| compound | space group | case | method | remark | result |
|---|---|---|---|---|---|
| Ta | Im-3m | Al on Ta's site at the 1/2⟨111⟩ 71° mixed dislocation, Burgers vector 1/2⟨111⟩, line along ⟨111⟩, glide plane (110), one defect per 8.5 Å of line | r2SCAN on PBEsol geometries | this method missed its lab check | defect–dislocation binding energy, positive for attraction 0.60 eV |
| beta-Ga2O3 | C2/m | Si-Mg pair (Si(Ga)–Mg(Ga)), charge +1, spin 1/2, on the Ga site with 4 O at a mean 1.84 Å and the Ga site with 6 O at a mean 2.00 Å, about C1 symmetry, nucleus: Mg with 6 O at 2.00 to 2.14 Å, part of the defect, 2.14 Å from the atom with the most spin | HSE | the isotropic part lacks core polarization | ²⁵Mg HFC principal component Aii (smallest in magnitude) 1.20 MHz; intermediate-magnitude principal value of the ²⁵Mg hyperfine tensor 1.99 MHz; principal value of A(²⁵Mg) with the greatest magnitude 2.00 MHz |
| H/Si(111) at 1 ML coverage (one H atop each surface Si) | - | band of the C-C stretch of CH3 bonded to C (mixed with the rock of CH3 bonded to C; the higher in wavenumber of 2 such; 3 modes per cell) at the reacting site after the step Si-H* + Hf(NEtMe)4 → Si-Hf(NEtMe)3* + HNEtMe, 1.2 nm² per periodic cell | r2SCAN+rVV10 | the product may have lower forms | intensity-weighted average harmonic wavenumber 1071 1/cm |
| Ir(EtCp)(CO)2 adsorbed on Ir(111) precovered with 5.6 CO per nm² | - | 1.61 nm² cell | rev-vdW-DF2 | - | shortest Ir(adsorbate)–Ir(surface) bond length 2.61 Å; shortest C-Ir distance (adsorbate C, surface Ir) 1.97 Å; maximum C–C bond distance in the adsorbate 1.52 Å; longest Ir-C bond length in the adsorbate 2.32 Å; C–O bond length in the adsorbate 1.19 Å |